Simulation summary

Q: What does r²SCAN+SOC give for an aluminum-for-germanium substitution (Al_Ge) (next to 4 Ir and 2 Pt) in Ir3PtGe4 in No. 6 (1 in 16)?
A: The D(E) averaged from about 0.4 eV below to about 0.4 eV above E_F is 0.373 states/eV per atom.